{"compound": "Cu2GaSi", "space_group": "P4/mmm", "method": "PET-OMat-S (machine-learned potential)", "volume [Å³/atom]": 13.4}
{"compound": "Ca3AlO", "space_group": "Pm-3m", "system": "+0.5% uniaxial strain along [110]", "method": "SOGGA", "remark": "doubtful: the k-mesh, or the interpolation on it, may be too coarse", "volume [Å³/atom]": 22.0}
{"compound": "CaMg5P4", "space_group": "P-3m1", "system": "+1.6% (0001) biaxial strain", "method": "SevenNet-l3i5+D3(BJ) (machine-learned potential)", "volume [Å³/atom]": 20.2}
{"compound": "BeCdHgTe3", "space_group": "P3m1", "method": "DFT (LDA)", "volume [Å³/atom]": 29.0}